Computed values

rigid-ion Morse (force field) predicts that Ca5ZnO6 [P-6m2, No. 187] (+3% biaxial strain in the (0001) plane, other dimensions held) has a strain energy per atom of 17.16 meV/atom and a half-trace of the in-plane stress tensor (compression negative) of 5.188 GPa.